r²SCAN gives the ordered W<sub>0.75</sub>Mo<sub>0.25</sub> (331) surface in Fm-3m a surface energy of 3.63 J/m2.

r²SCAN gives the (103) surface of Au7ZnAl2 in I4/mmm a surface energy of 0.83 J/m2.

r²SCAN+rVV10 predicts that the ordered Cd<sub>0.5</sub>Zn<sub>0.5</sub>Se (001) surface in P-4m2 has a surface energy of 0.61 J/m2.

r²SCAN predicts that the BiLi<sub>2</sub>Te<sub>3</sub> (001) surface in P-1 has a surface energy of 0.20 J/m2.

r²SCAN+rVV10 gives the (102) surface of MgHgCd2S4 in I-42m a surface energy of 0.57 J/m2.

r²SCAN+rVV10 predicts that the (310) surface of SeI2 in P42/mnm has a surface energy of 0.12 J/m2.

r²SCAN predicts that the AlBa<sub>3</sub>O<sub>5</sub> (100) surface in I4/mcm has a surface energy of 0.72 J/m2.

r²SCAN predicts that the Ga<sub>2</sub>VTi<sub>3</sub>N<sub>2</sub> (01-11) surface in P3m1 has a surface energy of 1.93 J/m2.

r²SCAN predicts that the Zn<sub>2</sub>Ti<sub>3</sub>N (310) surface in P4<sub>1</sub>32 has a surface energy of 2.13 J/m2.

r²SCAN predicts that the (101) surface of Ag2GaBS4 in I-4 has a surface energy of 0.36 J/m2.

r²SCAN+rVV10 gives the PbTiB<sub>2</sub>O<sub>6</sub> (10-17) surface in R-3 a surface energy of 0.73 J/m2.

r²SCAN predicts that the CuAl2-type NiTa<sub>2</sub> (310) surface in I4/mcm (no spin) has a surface energy of 3.02 J/m2.